According to HSE06, the Rh-Pt compound RhPt₅ in Cmmm has a bulk modulus of 278 GPa.

At the PET-OMAD-S (machine-learned potential) level, SnPt₄Zr₄GeSi₂ in Pm (+1.2% [001] uniaxial strain) shows an energy relative to the unstrained cell of 1.437 meV/atom and a uniaxial stress, positive in tension of 1.955 GPa.

At the PBEsol level, SrVF₆ (strontium vanadium fluoride) in Fm-3m shows a density of 2.754 g/cm³, a mean distance to the nearest neighbour of 1.911 Å, a lattice constant a of 8.477 Å and a mean distance from the V site to its 6 nearest neighbours of 1.842 Å.

At the MVS level, Ge3S2Te4 in P3m1 (-0.5% biaxial strain in the (0001) plane) shows a density of states within about 0.2 eV of the Fermi level of 0.497 states/eV per atom.

At the PET-OMAD-S (machine-learned potential) level, ZrHf₃CN₂ in R3m shows an elastic constant C44 of 80.94 GPa, a Poisson's ratio (Hill average) of 0.265, a longitudinal speed of sound in a polycrystal of 5.245 km/s, a transverse speed of sound in a polycrystal of 2.965 km/s and an elastic Debye temperature of 412.9 K.

At the r2SCAN level, the Cu-Co-Ni compound Cu₆CoNi in P-6m2 (remark: doubtful) shows a spin polarisation near the Fermi level of -26.18 %.

At the r2SCAN level, W2CoAg in Pmm2 (at 8 GPa) shows a density of states within about 0.2 eV of the Fermi level of 0.742 states/eV per atom and a mean Fermi velocity of 3.500 10⁵ m/s.

According to PBEsol, ordered Ba₀.₇₅Ca₀.₂₅S in Pmma has an energy relative to the P4/mmm order of -1.871 meV/atom.

At the PET-MAD-S 1.6 (machine-learned potential) level, Ir2HgGa in Fm-3m shows a longitudinal speed of sound in a polycrystal of 3.482 km/s, a transverse speed of sound in a polycrystal of 0.747 km/s and an elastic Debye temperature of 101.6 K.

At the r2SCAN level, the Fe-Ir compound FeIr₃ in P6₃/mmc (remark: not the ground state) shows a volume of 14 Å³/atom.

According to r2SCAN, Pb₂Ge₃C in Cm (keeping the Sn₂Ge₃C lattice) has a mean distance to the nearest neighbour of 2.215 Å and a mean distance from the Pb site to its first shell of neighbours of 2.310 Å.

According to rVV10, C₂H₈MgN₂O₄S₂ in P2₁/c (at p = 8 GPa) (remark: doubtful) has a hole mass (harmonic mean over directions) of 3.326 m_e.